Computed values

We ran TASK on InSbSeTe2 (R3m) (at 8 GPa) and found that its reflectance R at λ = 589 nm is 56.92 %, its index of refraction n for 589 nm light is 4.359, its extinction coefficient κ (λ = 589 nm) is 3.429, its index of refraction n for 193 nm light is 1.208 and its extinction coefficient κ (λ = 193 nm) is 1.778.
When In5GaAs3Sb3 (Pmm2) (+0.75% biaxial strain in the (100) plane) is calculated with PBEsol, the reflectance R at λ = 589 nm is 41.54 %, the index of refraction n for 589 nm light is 3.875, the index of refraction n for 193 nm light is 0.790 and the extinction coefficient κ (λ = 193 nm) is 2.099.
We ran MACE-MPA-0 (machine-learned potential) on Hf4SnBN4 (I4/m) and found that its G_Hill is 85.10 GPa, its VRH-averaged elastic modulus E is 217.6 GPa, its stiffness matrix element C11 is 239.7 GPa, its stiffness matrix element C12 is 82.12 GPa, its stiffness matrix element C13 is 113.3 GPa and its stiffness matrix element C33 is 453.8 GPa.
We ran r2SCAN on AuAl (P21/m) (+1.5% uniaxial strain along [001]) and found that its first-shell Au bond distance (max.) is 3.310 Å.